DFT results

diamond cubic Si (Fd-3m), interstitial C next to interstitial N, charge 0, Cs symmetry
functional: DFT-r2SCAN
average N–Si bond length (3 bonds of the defect N, 64-site supercell, single k-point): 1.743 Å
average C–Si bond length (3 bonds of the defect C, 64-site supercell, single k-point): 1.810 Å
total spin magnetic moment: 1 μ_B